DFT results

According to r2SCAN on r2SCAN+rVV10 geometries, a surface Rh atom (bonded to 9 Rh, and to F of the adsorbate; level with the adsorbate-free surface's top heavy atom; one of 5 alike) beside the adsorbed product of the step WF6 → WF5* + F* on Rh(111) (clean surface) (surface coverage 1.01 nm⁻²) (remark: the product may have lower forms) has a Bader charge on Rh in the ground state of 0.13 e, a final-state partial charge on Rh from Bader analysis, including the charge of the core hole of -0.01 e and an initial-state Rh 3d5/2 CLS range over like atoms (max − min) of 0.14 eV.